compound & space group & case & method & remark & result \\
\hline
silver subfluoride (Ag$_2$F) & - & (11-20) surface, 5.9 Å thick & DFT (LDA) & - & work function 5.10 eV \\
Ni$_{12}$Al$_2$BiSb & Fmm2 & Ga$_{Al}$, 1 out of 4 & rev-vdW-DF2 & doubtful: it includes the strain energy of another functional's geometry & ΔE$_{sub}$ 0.56 eV \\
W4SeS7 & - & neutral S vacancy (site 1 of 3) in a sheet, 36-atom cell & HSE06@PBE & doubtful & electron affinity 4.02 eV \\
ScAlO$_3$ & C2/m & (100) surface, 6.2 Å thick & rigid-ion Morse (force field) & - & surface energy σ 0.99 J/m^2 \\
TlInP$_2$S$_7$ & C2 & Ge$_{P}$, x_Ge = 16.7% & DFT-PBE & doubtful: the moment doesn't fit the electron count, so bands are partly filled on this k-mesh & total spin moment per cell 0.611 μB; maximum spin magnetic moment on a single atom 0.148 μB \\
Ni$_3$S$_4$ & Fd-3m & Ga$_{Ni}$ (6-fold site), x_Ga = 8.33% & PW91 & - & electronic density of states near the Fermi level (within about 0.4 eV) 0.614 states/eV per atom \\
HfS$_2$ & I-42d & Al$_{Hf}$, x_Al = 10% & DFT-r2SCAN & - & lattice parameter a 5.785 Å; unit-cell edge length c 10.58 Å; avg. dopant–NN distance (4 neighbors) 2.249 Å; relative change in mean atomic volume -2.633 % \\
ordered GaSe$_{0.5}$S$_{0.5}$ & P3m1 & nanosheet, 2-layer & DFT (LDA) & - & IP 5.74 eV \\
ordered Hf$_{0.6}$Zr$_{0.4}$N & R-3m & - & MACE-MPA-0 (machine-learned potential) & - & B$_0$ 267 GPa \\
SnGeSi6 & R3m & neutral Sn vacancy, 32-atom cell, from the pure elements & DFT-PBE & doubtful & E$_f$ 2.97 eV \\
SnNbVS$_6$ & Cm & - & PBE+D3(BJ) & - & cell volume per atom 19.2 Å³ per atom \\
BeCd$_3$Zn$_2$S$_6$ & P3m1 & Bi$_{Cd}$ (site 1 of 3), 1 out of 9 & DFT-r2SCAN & - & ΔE$_{sub}$ 2.85 eV \\